DFT results

## Tl3SbSe3 (P213)
r2SCAN+rVV10 results
density: 7.65 g/cm³
energy above competing phases: -12 meV/atom
cohesive energy: 2.99 eV/atom

## RbFeTi2O6 (P2/m)
DFT (r2SCAN) results
calculated least direct gap: 1.26 eV

## CuNbBr₆ (R-3)
r2SCAN+D4 results
density: 5.02 g/cm³
energy above competing phases: 41 meV/atom

## AgInS₂ (R-3m)
DFT (r2SCAN) results
electronic permittivity by r2SCAN: 9.45

## Mn₂CrOsO₆ (R3)
the learned potential PET-OMATPES, at its own relaxed structure and not DFT's results
volume in a learned potential, at its own relaxed structure: 10.87 Å³ per atom
formation energy in a learned potential, at its own relaxed structures: -1.816 eV per atom
energy above rivals in a learned potential, at its own relaxed structures: 85 meV per atom

## SbBS₃ (P2₁3)
DFT (r2SCAN) results
formation energy: -0.4 eV per atom

## WICl₂ (Amm2)
HSE06+D3 results
formation energy: -0.6 eV per atom

## ordered K₀.₅Na₀.₅BF₄ (R-3)
hybrid DFT (HSE06) results
calculated band gap: 10.2 eV